With PBE+D3(BJ), we obtain for S3 Si1 Zn1 (R3m) an average volume per atom of 18 Å³/atom.

With LDA, we obtain for Al3 As1 P2 (P3m1) (remark: doubtful: it includes the strain energy of another functional's geometry) a formation enthalpy of -0.6 eV/atom.